Computed values

FeBiO4 [I41/a], at 6 GPa by DFT-HSE06 (remark: doubtful: the run may have ended in a false, metastable or unconverged electronic or spin state) → net magnetic moment 0.52 μB per atom
L12 Fe₃Ga, under uniaxial strain of +2% in the [110] direction by optB88-vdW+SOC → net magnetic moment 1.72 μB per atom
ZrMn2Zn3 [P4/mmm] by DFT (LDA) (remark: not the ground state) → net magnetic moment 0.95 μB per atom
Co₃Pt₂ [P3̄m1, trigonal], (0001) in-plane biaxial strain of +1.5%, no out-of-plane cell relaxation by SOGGA11 → net magnetic moment 1.12 μB per atom
BaRuPtO6 [P312] by TM → net magnetic moment 0.22 μB per atom
Ta₂VFe₃ [R3̄m, rhombohedral], 120° spin configuration by DFT-r2SCAN → net magnetic moment 0.00 μB per atom
Cr₃Ni₂ [P4/mmm, tetragonal] by DFT-PBEsol (remark: doubtful) → net magnetic moment 1.01 μB per atom
NiCuIr [Imma, orthorhombic], at 4.5 gigapascals by HSE03 → net magnetic moment 0.61 μB per atom
TiMnCo₂ [P4/mmm, tetragonal] by DFT-PBEsol → net magnetic moment 1.20 μB per atom
SrMnZnP [P4/nmm] by DFT-HSE06 → net magnetic moment 1.16 μB per atom
ErCoC [P42/mmc], -1.6% uniaxial strain along [100] by DFT-HSE06 → net magnetic moment 1.54 μB per atom
Sc₃Rh₄CoC₂ [P4/mbm, tetragonal] by DFT-PBE → net magnetic moment 0.00 μB per atom
IrCo₆Pt [P6̄m2, hexagonal] by PBEsol+SOC → net magnetic moment 1.30 μB per atom
CoRuNi2 [Pm] by DFT-r2SCAN → net magnetic moment 0.89 μB per atom
NaVS2 [R3m], +2% uniaxial strain along [11-20], other dimensions held by DFT (LDA) (remark: not the ground state) → net magnetic moment 0.50 μB per atom
cobalt thiogallate (CoGa₂S₄) [P3̄m1, trigonal] by DFT (LDA) → net magnetic moment 0.14 μB per atom